PBEsol predicts that BaSnSSe [Pmm2] has an enthalpy of formation of -1.3 eV/atom.